First-principles data

LiCaMgSiN₃ [#12] was studied in r2SCAN, where its κ_L along a at 300 K (BTE, r2SCAN) equals 6.08 W/mK, its r2SCAN lattice thermal conductivity κ_L in the b direction at 300 K from the phonon Boltzmann equation equals 4.56 W/mK, its lattice thermal conductivity along the c axis at 300 K (BTE, r2SCAN) equals 5.80 W/mK, its r2SCAN BTE mean free path Λ_50 at 50% thermal conductivity accumulation at 300 K equals 13.2 nm, its isotope-pure κ_ph at T = 300 K, averaged over directions (BTE, r2SCAN) equals 5.56 W/mK and its four-phonon contribution to the total scattering rate of heat-carrying phonons at 300 K (BTE, r2SCAN) equals 11.6 %.

FeCoB [#69] was studied in r2SCAN, where its elastic shear modulus equals 148 GPa and its E equals 375 GPa.

YMn₈Fe₄ [#8] was studied in r2SCAN, where its maximum local magnetic moment equals 3.58 μB, its volume magnetization μ_0M equals 0.09 T, its unsigned degree of spin polarisation at E_F equals 11 % and its energy gain of the FM state over the most stable alternative spin configuration equals -165 meV per magnetic atom.

Within r2SCAN, AgCdGaTe₃ [#9] (carriers: holes, per-atom: 0.1) is found to have a r2SCAN-calculated critical temperature for superconductivity at a hole doping level of 0.1 per atom of 0.0 K, a superconducting critical temperature T_c at a hole doping of 0.1 per atom (anisotropic theory, r2SCAN) of 0.0 K, a λ (r2SCAN, 0.1 holes/atom) of 0.28 and a logarithmic average phonon frequency ω_log at 0.1 holes per atom in r2SCAN of 6.0 meV.

CrHf₂O₆ [#2] was studied in r2SCAN+U, where its elastic shear modulus equals 118 GPa and its E equals 302 GPa.

A (0001) slab of thallium hexafluoroantimonate (TlSbF₆) [#148] was studied in r2SCAN+rVV10, where its specific surface energy equals 0.28 J/m².

paraelectric tin thiohypodiphosphate was studied in r2SCAN+rVV10, where its ¹¹⁹Sn Mössbauer quadrupole splitting ΔE_Q equals 0.69 mm/s.

Within r2SCAN, MgIn₂GeN₄ [#121] is found to have a lattice thermal conductivity along the most conductive direction at 300 K (BTE, r2SCAN) of 63.94 W/mK.

Within a photodiode's simulation (drift-diffusion, with HSE06's gap and AMSET on r2SCAN's bands), PbFCl-type neodymium oxychloride (wavelength: 160, thickness: 2000, diameter: 50, bias: 3, gap: HSE06, bands: semilocal) is found to have a photodetector bandwidth of 2.28 GHz, a quantum efficiency under 160 nm illumination of 100 %, an efficiency-bandwidth product of 2.28 GHz and a J_sat of 242.3 A/cm².

Within HSE06, Cu₂Al₂Te₃S [#5] is found to have a theoretical smallest direct gap of 2.05 eV and a theoretical band-gap energy (incl. SOC) of 1.92 eV.

Within HSE06, SrZn₂P₂ [#164] is found to have a net magnetization of 0.00 μB per atom.

BaPd₂Zn₂ [#139] was studied in r2SCAN, where its bulk modulus B_0 equals 69 GPa.

HgTe [F-43m] was studied in r2SCAN+rVV10, where its ΔE_f equals -0.16 eV atom⁻¹. Experimentally, it has a formation enthalpy of -32.2 kJ/mol, or -0.167 eV/atom (cubic, 298 K).

CrV2Te4 [Cm] was studied in r2SCAN, where its ΔE_f equals -0.56 eV atom⁻¹.

CdCl2-type nickel dioxide was studied in r2SCAN+U, where its net magnetization equals 0.00 μB per atom.

Within r2SCAN+rVV10, a (1 0 1)-oriented AgHg₂AlSe₄ surface [#121] (remark: perhaps lowered by a distortion) is found to have a specific surface energy of 0.35 J/m².

a (2 0 1)-oriented Y₄Pd₂InGe₄ surface [#12] was studied in r2SCAN, where its work function Φ equals 3.12 eV.

KBaGa [#164] was studied in r2SCAN, where its elastic shear modulus equals 5 GPa and its E equals 14 GPa.

AlGeSe₃ [#162] was studied in r2SCAN+D4, where its static ε_r equals 11.5.

LiCaAs [Pnma] was studied in r2SCAN, where its net magnetization equals 0.00 μB per atom.

Within HSE06, Ba₂YBiO₆ [#12] is found to have a net magnetization of 0.00 μB per atom.

Within r2SCAN, CeCoAl₄Si₂ [#123] is found to have a ΔE_f of -0.48 eV atom⁻¹.

Within r2SCAN, LuNi₄As₂ [#136] is found to have an elastic shear modulus of 68 GPa and an E of 179 GPa.

Ra3Al3N5 [C2/c] was studied in r2SCAN, where its r2SCAN BTE mean free path Λ_50 at 50% thermal conductivity accumulation at 300 K equals 4.4 nm and its four-phonon contribution to the total scattering rate of heat-carrying phonons at 300 K (BTE, r2SCAN) equals 9.4 %.

Within r2SCANh, of the electrons alone, at long wavelengths, α-PbO2-type GeO2 [Pbcn] is found to have an optical anisotropy Δn of 0.046 and an index of refraction (n) of 1.978. In the lab, GeO2 (amorphous) shows a refractive index of 1.608 (at 589 nm, 293 K). In the lab, GeO2 (hexagonal, P3121) shows a size of the birefringence of 0.04.

a (10-10)-oriented LiMg₈Au₆ surface [#148] was studied in r2SCAN, where its specific surface energy equals 0.86 J/m².

Within r2SCANh, of the electrons alone, at long wavelengths, RbLuZnSe₃ [#63] is found to have an optical anisotropy Δn of 0.324 and an index of refraction (n) of 2.191.

Heusler Co₂MnGa [#225] was studied in r2SCAN, where its absolute ratio of negative- to positive-Grüneisen mode contributions to thermal expansion at 300 K, calculated with r²SCAN equals 0.00 % and its fully quasi-harmonic mean linear thermal expansivity at T = 300 K computed with r2SCAN equals 14.8 ppm/K.

zinc-blende BePo [F-43m] (temperature: 600, bands: hse06, carriers: holes, doping: 19) was studied in perturbation theory (r2SCAN), where its high-frequency dielectric constant ε_∞ used in the AMSET calculation equals 8.4.

Within r2SCAN, GaTa₃O₉ [#26] is found to have a net magnetization of 0.00 μB per atom.

Within r2SCAN, Ag₂CrO₂ [#164] is found to have an elastic shear modulus of 44 GPa and an E of 119 GPa.

zinc-blende gallium bismuthide [#216] (gap: HSE06) was studied in Meep, on r2SCAN+rVV10, where its best focus (BF) difference between two pitches on the photomask equals 16.3 nm and its contrast of the reticle's dense line/space pattern equals 92.5 %.